Calculations on NaGaSn2N4 in I-42m with r²SCAN yield an electronic permittivity by r2SCAN of 6.51.
With r²SCAN, we obtain for InHf3N in Cmcm, orthorhombic a net magnetic moment of 0.00 μB per atom.
Calculations on the Sn4Ni15Zr (115) surface in P4/mmm, tetragonal (no spin) with r²SCAN yield a surface energy of 1.69 J/m².
With r2SCAN+DMFT at 600 K with U = 3 eV and a fixed double counting, we obtain for Heusler SnMnCo2 (u: 3.0, double counting: fixed, bands: r2scan, kelvin: 600) a magnetic ions' share of the states at the poorer edge of the gap by DMFT, taken as 0 if there is no gap or a wide band sets it of 0.00 %.